At the DFT (r2SCAN) level, a Ga atom (bonded to 4 O; 3.88 Å from the defect) at interstitial H (charge -1; as H on metal; nearest metals Zn at 1.6 Å, Ga at 1.7 Å, Ga at 3.0 Å, Ga at 3.1 Å and Ga at 3.6 Å) in amorphous GaZnO_x (Ga/Zn = 5/1) (remark: such values missed their lab check; a learned potential made the glass; usually not the lowest form at this charge) shows a quadrupole coupling C_Q of ⁷¹Ga of -17.1 MHz and a field-gradient asymmetry η of 0.49.

According to HSE06 ΔSCF on r²SCAN geometries, an In atom (with a share of the trapped electrons; neighbours O at 2.17, 2.25, 2.30, 2.32 and 2.45 Å; nearest metal Zn at 2.79 Å; 3.53 Å from the defect) at interstitial H (charge -1; as a hydroxyl; nearest metals Zn at 2.4 Å, In at 2.6 Å, In at 2.6 Å, In at 2.7 Å and In at 2.9 Å) in amorphous InZnO_x (In/Zn = 5/1) (remark: not checked against measurements; a learned potential made the glass; metals trap two of the electrons, and in HSE06 such forms are almost never as stable as charge +1; includes a lasting rearrangement of the glass; without the cell's charged background, about 0.2 eV higher per unit of positive charge) has a core-level In 3d binding-energy shift (relative to its element's mean in the defect-free film) of -0.22 eV.